First-principles data

Task: estimate the MACE-MPA-0 (machine-learned potential) result for Pt2HgTe3 (P-3m1) (-1% biaxial strain in the (0001) plane).
Answer: E$_{strained}$ − E$_{unstrained}$ 1.568 meV atom⁻¹ and half-trace of the in-plane stress tensor (compression negative) -0.950 GPa